{"formula": "hydroxylated α-Al2O3(0001) with 15.3 bridging OH per nm²", "case": "reaction OH* + N2H4 → NHNH2* + H2O (surface group's replacement), simulation cell of area 1.37 nm²", "xc": "r2SCAN+rVV10", "TS bond length of the new H-O bond [angstrom]": 1.16, "TS bond length of the new Al-N bond [angstrom]": 1.93, "saddle-point distance R(N···H) of the bond broken in the reaction [angstrom]": 1.42, "interatomic Al-O distance at the TS for the shorter of two bonds that break [angstrom]": 1.81, "interatomic Al-O distance at the TS for the longer of two bonds that break [angstrom]": 3.23, "imaginary wavenumber of the transition state (lower limit) [cm⁻¹]": 965}